{"compound": "YZnPtGe2", "space_group": "F222", "method": "BEEF-vdW", "DOS within ~0.4 eV of E_F [states/eV per atom]": 0.230}
{"compound": "WTi₄", "space_group": "No. 12", "method": "vdW-DF2", "enthalpy of formation [eV per atom]": 0.00}
{"compound": "Mo₂C", "space_group": "No. 58", "method": "r2SCAN+D3(BJ)+SOC", "atomic volume [Å³ per atom]": 12.3}
{"compound": "Pt2Mo-type VNi₂", "space_group": "No. 71", "system": "uniaxial [001] strain of +1%", "method": "DFT-PBEsol", "DOS within ~0.2 eV of E_F [states/eV per atom]": 0.849, "mean carrier speed at the Fermi energy [10⁵ m/s]": 3.472, "energy difference ΔE with respect to the unstrained lattice [meV atom⁻¹]": 0.937, "stress along the uniaxial loading direction (positive for tension) [GPa]": 2.776}
{"compound": "As₄Se₃", "space_group": "No. 166", "system": "at 1.5 GPa", "method": "r2SCAN+D3(BJ)", "lattice constant a [Å]": 3.742, "unit cell dimension c [Å]": 37.95, "D_calc [g/cc]": 5.810, "⟨d_NN⟩ [Å]": 2.602, "smallest first-neighbour distance of arsenic [Å]": 2.518, "maximum first-shell bond length around arsenic [Å]": 2.769}
{"compound": "CaAg4P2", "space_group": "Cmmm", "system": "at 5 GPa", "method": "DFT-PBEsol", "remark": "without LO-TO splitting", "highest Γ-point phonon frequency [1/cm]": 446}
{"compound": "Nb₂Pt", "space_group": "No. 140", "method": "DFT-PBEsol", "remark": "without LO-TO splitting", "highest Γ-point phonon frequency [1/cm]": 268}
{"compound": "Na₂LaAgI₆", "space_group": "No. 164", "method": "DFT-PBEsol", "CBM effective mass [m_e]": 0.58}
{"compound": "PtRh₂Cd", "space_group": "No. 65", "method": "vdW-DF2", "enthalpy of formation [eV per atom]": -0.06}
{"compound": "Hf₂S", "space_group": "No. 194", "system": "(0001) biaxial strain, ε = -1.5%", "method": "DFT-r2SCAN", "remark": "without LO-TO splitting", "highest Γ-point phonon frequency [1/cm]": 320}
{"compound": "ordered Al₀.₅Ga₀.₅OCl", "space_group": "No. 25", "method": "DFT (LDA)", "atomic volume [Å³ per atom]": 14.7}
{"compound": "VNiSi", "space_group": "No. 12", "method": "r2SCAN+rVV10", "atomic volume [Å³ per atom]": 12.0}
{"compound": "VNb₂", "space_group": "No. 139", "method": "DFT-PBEsol", "frequency of the lowest Γ-point optical mode (negative values denote imaginary frequencies) [1/cm]": 172.2}
{"compound": "CsCaIrH₆", "space_group": "No. 216", "method": "DFT-r2SCAN", "D_calc [g/cc]": 4.750, "⟨d_NN⟩ [Å]": 1.940, "lattice constant a [Å]": 8.037, "⟨d⟩ from the Ca site to its 12 NNs [Å]": 2.861}
{"compound": "PtMo₂S₃Se₃", "space_group": "No. 156", "method": "rVV10", "elastic modulus C33 [GPa]": 46.65, "elastic modulus C44 [GPa]": 17.18, "polycrystalline Poisson's ratio ν (Hill average)": 0.254}
{"compound": "InGaTe", "space_group": "No. 156", "method": "DFT-PBEsol", "K_0 [GPa]": 36}
{"compound": "anti-CdI2-type Ti2O", "space_group": "P-3m1", "method": "DFT-r2SCAN", "Debye temperature from elastic constants [K]": 699.5}
{"compound": "BaInSb", "space_group": "No. 156", "method": "DFT-HSE06", "CBM effective mass [m_e]": 0.30}
{"compound": "ordered Cd₀.₅Hg₀.₅Se₀.₂₅S₀.₅Te₀.₂₅", "space_group": "No. 6", "method": "DFT-PBEsol", "frequency of the lowest Γ-point optical mode (negative values denote imaginary frequencies) [1/cm]": 16.39}
{"compound": "AgCuSb", "space_group": "F-43m", "method": "PET-OMAD-S (machine-learned potential)", "frequency of the lowest Γ-point optical mode (negative values denote imaginary frequencies) [1/cm]": 91.32}
{"compound": "MgAg₂GeS₄", "space_group": "No. 111", "method": "DFT-HSE06", "theoretical band gap E_g [eV]": 1.71}
{"compound": "Hf₂CS", "space_group": "No. 160", "method": "OFR2", "remark": "doubtful: it includes the strain energy of another functional's geometry", "enthalpy of formation [eV per atom]": -1.49}
{"compound": "MoRuGe", "space_group": "No. 187", "method": "DFT-PBEsol", "bulk resistivity at room temperature [μΩ-cm]": 13.6}
{"compound": "NbNi₅", "space_group": "No. 65", "method": "MACE-MPA-0 (machine-learned potential)", "G_VRH [GPa]": 95.57, "isotropic Young's modulus in the Voigt–Reuss–Hill (VRH) scheme [GPa]": 249.1, "polycrystalline Poisson's ratio ν (Hill average)": 0.303, "isotropic aggregate V_P [km/s]": 6.155, "aggregate shear-wave velocity V_S [km/s]": 3.273, "Debye temperature from elastic constants [K]": 475.8}